The (11-20) surface of magnesium actinium rhenium oxide MgAcReO6 [P312] (5.2 Å film) was studied in DFT-HSE06, where its ionization potential equals 7.2 eV.
Within DFT-r2SCAN, the barium titanium oxide Ba3Ti2O6 [I4/mmm] is found to have a N(E) within ~0.4 eV of EF of 0.406 states/eV per atom.
Within r²SCANh, a neutral lead monovacancy (VPb) in magnesium lead tin sulfide MgPbSnS3 [P3m1] (24-atom cell) is found to have a computed largest gap near EF of 1.030 eV and a computed energy gap between occupied and unoccupied states of 1.030 eV.
A nanosheet of titanium molybdenum rhenium sulfide TiMoReS6 was studied in TASK, where its N(E) within ~0.4 eV of EF equals 0.154 states/eV per atom.